{"compound": "SrPd₅", "space_group": "P6/mmm", "system": "Zr substitutional on Sr (ZrSr), substitution level 1/6", "method": "DFT-r2SCAN", "substitution energy [eV]": 0.4}